Computed values

the second transition state in the aqueous cleavage of the Si-O bond of Si(NH2)2(OH)-OSiH3 (a cluster model of silicon oxynitride) by H2PO4⁻, 3 further explicit waters, etchant at 1 mol/L, associative path; at this point: Si-O breaks and H transfer
functional: ωB97M-V/SMD//B3LYP-D4
Si-O Wiberg bond order (bond to the leaving group): 0.20
intrinsic atomic orbital charge on the central Si: 1.82 e
intrinsic atomic orbital charge on the leaving O: -0.88 e

intermediate 2 for water attack cleaving the Si–O bond of Si(OSiH3)(OH)2–OH, a cluster model of SiO2, in aqueous solution, 3 further explicit waters, in pure water, associative path; at this point: adduct
functional: ωB97M-V/SMD//B3LYP-D4
Si-O Wiberg bond order (bond to the leaving group): 0.64
intrinsic atomic orbital charge on the central Si: 1.86 e
intrinsic atomic orbital charge on the leaving O: -0.88 e